Calculated properties

Crystal, Symmetry, Functional, Hole effective mass along the b axis [m0], a-axis hole effective mass [m0], Hole effective mass along c [m0]
orthorhombic Tl4KCl5, Immm, r2SCAN+rVV10, 0.45, 0.77, 6.0